First-principles data

Formula	System	Functional	Remark	Result
the aqueous cleavage of the Ti-O bond of Ti(OH)3-OSi(OH)3 (a cluster model of a silicate of Ti) by HCl	3 further explicit waters, etchant at 1 mol/L, its parts already together, a path on which the metal first binds the new group	ωB97M-V/SMD//B3LYP-D4	this method missed its lab check; the vibrations don't confirm a saddle; includes the metal's uptake of water; the metal may hold too few waters; forms with a further bridge, which can be much lower, were left out	ΔE(TS3, Ti–O cleavage) relative to isolated reactants -77.0 kJ mol⁻¹
aqueous Ge(OH)₃-OGe(OH)₃ + H₃PO₄ reaction (Ge–O cleavage, GeO₂ cluster model)	microsolvated by 6 extra waters, 1 mol/L etchant, associative route	ωB97M-V/SMD//B3LYP-D4	this method missed its lab check; no saddle was found, so a constrained structure stands in for it	ΔE(TS3, Ge–O cleavage) relative to isolated reactants -47.4 kJ mol⁻¹